Computed values

The etch step *Ga + *OH + HCl(g) + H2O(g) → *Ga-Cl + H2O(g) + H2O(g) (HCl turning OH into H2O, with H2O as the proton's relay) on GaN(10-10), with one OH on each top Ga and one H on each top N (0.99 nm² cell) was studied in r²SCAN+rVV10 (remark: charges from the smooth valence density), where its Bader charge of the reacting Ga atom at the transition state equals 1.66 e and its Bader charge of the reacting Cl atom at the transition state equals -0.67 e.